Computed values

## NbV₃B₄ [No. 8]
PET-MAD-S 1.6 (machine-learned potential) results
V/N: 9.7 Å^3/atom

## Mg3La4Co2 [P2/m], neutral Mg vacancy (10-fold site), 36-atom cell, from the pure elements
MS-PBEl results
remark: doubtful: it includes the strain energy of another functional's geometry
defect formation enthalpy ΔH_f: 1.27 eV

## tungsten digermanide (WGe₂) [No. 139], rhenium-on-tungsten substitution (Re_W), 1 in 9
r2SCAN meta-GGA results
substitutional energy: 0.19 eV

## ordered VSe₀.₅S₀.₅ [No. 26]
vdW-DF-C09 results
remark: doubtful: it includes the strain energy of another functional's geometry
mixing energy relative to VS and VSe in the Pnma structure: 41.06 meV/atom

## TaRuCoGa [No. 216], neutral tantalum-on-gallium antisite (Ta_Ga), 32-atom cell
DFT (PBEsol) results
D(E) averaged from about 0.4 eV below to about 0.4 eV above E_F: 0.636 states/eV per atom
spin polarisation near the Fermi level: 24.94 %
total magnetic moment per cell: 9.291 μB
maximum spin magnetic moment on a single atom: 1.031 μB

## Hf₃TiIn(110) surface [No. 63], 8.1 Å film
DFT (PBEsol) results
workfunction: 3.95 eV

## Sc₅Pd₄Al(110) surface [No. 123], 9.3 Å film
HSE06 hybrid DFT results
workfunction: 3.61 eV

## indium monobismuthide (InBi) [No. 187], tin-on-indium substitution (Sn_In), 1 in 18
r²SCAN+SOC results
remark: doubtful: the cells may differ in a second way, such as a distortion that only some of them made, so their differences needn't come from the stated change
D(E) averaged from about 0.4 eV below to about 0.4 eV above E_F: 0.498 states/eV per atom

## L12 Pt3In [Pm-3m], Y substituting for In, 25% Y
r2SCAN meta-GGA results
D(E) averaged from about 0.4 eV below to about 0.4 eV above E_F: 0.636 states/eV per atom

## MgCdZn₄O₆, (100)-oriented film, about 13 Å thick ({001} on the underlying tetragonal axes)
r2SCAN meta-GGA results
EA: 4.28 eV

## Cr₂ZrS₄(001) surface [No. 12], 5.4 Å film
BEEF-vdW results
workfunction: 5.03 eV

## copper sesquioxide (Cu₂O₃) [No. 43], (110)-oriented surface, 11.2 Å film
mBEEF results
remark: doubtful: it includes the strain energy of another functional's geometry
surface energy γ: 1.28 J m-2

## AuCu3-type uranium trialuminide, tin-on-aluminum substitution (Sn_Al), 1 in 24
AM05+SOC results
remark: not the ground state
D(E) averaged from about 0.4 eV below to about 0.4 eV above E_F: 1.537 states/eV per atom
maximum spin magnetic moment on a single atom: 1.457 μB
maximum on-site orbital magnetic moment (absolute value): 1.625 μB

## FeCoSi, (010)-oriented film, about 7 Å thick, with Rh for the outermost Co
DFT (PBEsol) results
average nearest-neighbour interatomic distance: 2.338 Å
distance between the outermost atomic planes: 6.200 Å
first-neighbor distance from a substitutional site to the film's host atoms: 2.422 Å

## Y₈GaTe₄S₃ [No. 166], phosphorus-on-tellurium substitution (P_Te) (site 1 of 2), 1 in 8
HSE06 hybrid DFT results
substitutional energy: -0.36 eV

## CoTiRhSe₄(010) surface [No. 8], 7.0 Å film
r2SCAN meta-GGA results
magnetic moment: 0.29 μB per atom

## NiCu(001) surface [No. 12], 8.5 Å film
DFT (PBEsol) results
average nearest-neighbour interatomic distance: 2.425 Å
distance between the top and bottom atomic planes of the slab: 7.313 Å
minimum interatomic distance: 2.415 Å

## gadolinium tetraboride (GdB₄) [No. 127], gallium-on-boron substitution (Ga_B) (site 3 of 3), 1 in 32
DFT (PBEsol) results
D(E) averaged from about 0.4 eV below to about 0.4 eV above E_F: 0.189 states/eV per atom
spin polarisation near the Fermi level: -33.20 %
total magnetic moment per cell: 55.39 μB
maximum spin magnetic moment on a single atom: 6.890 μB

## BaInCrF₆ [No. 156], neutral indium-on-barium antisite (In_Ba), 54-atom cell
r2SCAN meta-GGA results
computed largest gap near E_F: 2.590 eV
computed occupied-unoccupied gap: 0.000 eV

## beta-YPS, rhodium-on-silicon substitution (Rh_Si), 1 in 6
OFR2 results
remark: doubtful: it includes the strain energy of another functional's geometry
substitutional energy: 8.64 eV

## Ba2AlTe4 [P21/m], neutral Ba vacancy (8-fold site), 28-atom cell, from the pure elements
HSE06 hybrid DFT results
remark: doubtful: it includes the strain energy of another functional's geometry
defect formation enthalpy ΔH_f: 5.98 eV

## alpha-molybdenum(IV) telluride, lithium-on-molybdenum substitution (Li_Mo), 1 in 8
rVV10 results
remark: doubtful: the moment doesn't fit the electron count, so bands are partly filled on this k-mesh
total magnetic moment per cell: 2.875 μB
maximum spin magnetic moment on a single atom: 0.619 μB

## MgMnCu₂S₄(100) surface [No. 121], 13.3 Å film
r²SCAN+rVV10 results
magnetic moment: 0.48 μB per atom

## barium fluosilicate (BaSiF₆) [No. 166], (112̄0)-oriented surface, 14.4 Å film
HSEsol+SOC results
computed smallest direct gap: 9.301 eV